Formula; System; Method; Remark; Result
Mo_Al near the a-Al2O3/a-InGaZnO4 interface; 4-coordinated site (all O) in amorphous Al2O3, 0.6 Å away from interface 2; r2SCAN; "one site in one model; one charge is only metastable; includes a wider rearrangement of the stack; not converged with the cell's size; the same calculation in HSE06 missed its lab check"; transition level above valence band of amorphous InGaZnO4 (+2/+1) 2.20 eV
N_O near the a-SiO2/a-InGaZnO4 interface; distance from interface 1 into the amorphous InGaZnO4: 6.5 Å; HISS; "one site in one model; a metastable level in HSE06; includes a wider rearrangement of the stack; its depth differs with its charge; the same calculation in HSE06 missed its lab check"; transition level above valence band of amorphous InGaZnO4 (+1/0) 2.37 eV